DFT results

GGA-PBEsol predicts that GeSi₁₀Sn₅ (P2) has a cell volume per atom of 24.2 Å^3/atom. SevenNet-l3i5 (machine-learned potential) gives AuCu₂In (F4̄3m) (at 12 GPa) a lowest q = 0 optical phonon frequency ν_opt (minus sign if imaginary) of 102.0 1/cm.